Simulation summary

Within DFT-r2SCAN, a Sb_Se center (site 2 of 2) in monoclinic S₃Se₂Te₃Zn₈ (Pm) (site fraction 1/4) is found to have a length of lattice vector a of 6.981 angstrom, a unit cell dimension b of 4.083 angstrom, a unit-cell parameter c of 13.60 angstrom, a doped-site bond distance d_avg, averaged over the 4 nearest neighbours of 2.581 angstrom and a ΔV_atom/V_atom of 1.215 %.

monoclinic barium strontium palladium telluride (Ba₃SrPd₄Te₄) (C2) was studied in DFT-r2SCAN (remark: doubtful), where its mh* (harmonic average over directions) equals 0.255 m_0.

A neutral V_Zn center (next to 2 Hf and 10 Zn) in tetragonal intermetallic HfZn₈ (I4/mmm) (supercell of 27 atoms, under hafnium-rich conditions) was studied in DFT-r2SCAN, where its energy of formation equals 0.63 eV.

the (1 1 0) tetragonal ordered Mg₀.₇₅Zn₀.₂₅Au surface (P4/mmm) (film 11.5 angstroms in thickness) was studied in DFT-PBEsol, where its vacuum work function equals 4.31 eV.

the (101̄1) rhombohedral intermetallic PdNi₂Sn₄ surface (R3̄m) (film 10.6 angstroms in thickness) was studied in GAM, where its vacuum work function equals 4.24 eV.

hexagonal zirconium tungsten molybdenum sulfide (ZrWMo₂S₈) (P6̄m2) was studied in rVV10 (remark: doubtful: the cell's symmetry or starting geometry may have kept it from a lower structure), where its average DOS within approximately ±0.4 eV of the Fermi level equals 0.154 states/eV per atom.

Within SevenNet-l3i5 (machine-learned potential), triclinic intermetallic MnCoPd₂Ni₈ (P1̄) is found to have an incompressibility of 168 GPa.

The (1 0 0) face of orthorhombic francium gold selenide (FrAuSe) (Cmcm) (film 3.6 angstroms in thickness) was studied in sX-LDA, where its EA equals 2.61 eV.

Within DFT-r2SCAN, a Fe_Cu center in lautite (AsCuS) (Pnma) (site fraction 1/8) is found to have a substitution energy of 0.37 eV.

The (112̄0) face of rhombohedral hafnium rhodium sulfide (Hf₃RhS₆) (R3̄) (film 6.1 angstroms in thickness) was studied in r²SCAN+SOC, where its average DOS within approximately ±0.2 eV of the Fermi level equals 0.340 states/eV per atom.

Within DFT-HSE06, a neutral Si vacancy (5-fold site) in CeOsSi3 (I4mm) (25-atom cell) is found to have an average DOS within approximately ±0.4 eV of the Fermi level of 0.459 states/eV per atom.

tetragonal cadmium mercury zinc sulfide (CdHg₂ZnS₄) (I4̄2m) was studied in DFT (LDA), where its calculated Eg equals 0.15 eV.